Computed values

At the PBEsol level, Sr$_4$PtAs$_2$ (strontium platinum arsenide) (I$\bar{4}$2d) (temperature: 300) shows a c-axis lattice thermal conductivity at 300 K (BTE, PBEsol) of 1.16 W/mK.
According to r²SCAN, K6SrBi (P4/nmm) (wavelength: 633, thickness: 10) has a ΔR between polarizations at 633 nm of 22 points and a red-green coordinate a* minus yellow-blue coordinate b* of 13.
At the r²SCAN level, Lu3MgCu4Sn4 (P-43m) shows an electrical resistivity at 300 K of 27.7 uOhm cm.
According to r²SCAN, Ca$_4$Dy$_2$NiAl$_2$O$_{11}$ (C2/m) (treated as non-magnetic) has a density ρ of 5.56 g/cm³.
At the r²SCAN level, a (0001) slab of Na$_3$TaNb$_2$O$_6$ (sodium tantalum niobium oxide) (P$\bar{6}$m2) shows an E$_{vac}$ − E$_{VBM}$ of 2.56 eV.
At the r²SCAN level, B$_{22}$P$_3$S$_4$ (P$\bar{3}$m1) shows a density ρ of 2.52 g/cm³, an E$_{hull}$ (compound itself excluded from the hull) of 90 meV/atom and a cohesive energy per atom of 5.73 eV/atom.
According to r2SCAN+rVV10, Li3Zr2TiRh3Sn2Ge (Imm2) has a G of 73 GPa and a modulus of elasticity in tension of 187 GPa.
According to r²SCAN, Gd$_3$LuGe$_4$O$_{14}$ (R$\bar{3}$m) has a formation energy per atom of -2.79 eV/atom.